Computed values

amorphous In₂O₃ (a-In₂O₃), In atom (with a share of the trapped electrons; neighbours O at 2.14, 2.22, 2.23, 2.25 and 2.32 Å; nearest metal In at 2.94 Å; 2.48 Å from the defect) at interstitial H (charge -1; as a hydroxyl; nearest metals In at 2.5 Å, In at 2.5 Å, In at 2.6 Å, In at 2.8 Å and In at 2.8 Å) by LAK on r2SCAN geometries (remark: such values missed their lab check, which had only other elements; a learned potential made the glass; it may ionize in a larger cell; metals trap two of the electrons, and in HSE06 such forms are almost never as stable as charge +1; includes a lasting rearrangement of the glass) => ¹¹⁵In quadrupolar coupling constant C_Q 196 MHz, quadrupole asymmetry parameter η 0.16
non-crystalline In–Ga–Zn oxide with [In]:[Ga]:[Zn] = 4:2:3, In atom (bonded to 6 O; 3.08 Å from the defect) at interstitial H (charge +1; as a hydroxyl; nearest metals Zn at 2.4 Å, In at 2.5 Å, Zn at 2.6 Å, In at 2.7 Å and Ga at 3.0 Å) by HSE06 on r2SCAN geometries (remark: such values missed their lab check, which had only other elements; a learned potential made the glass) => ¹¹⁵In quadrupolar coupling constant C_Q -233 MHz